Computed values

Nb on Hf's site in monoclinic HfO2 (P21/c) (charge -1, spin 1, about C1 symmetry) was studied in DD-PBE0 on HSE06 geometries, where its total spin population on the Hf atoms equals 0.10 electrons, its total spin population on the Nb atoms equals 1.48 electrons and its total spin population on the O atoms equals 0.42 electrons.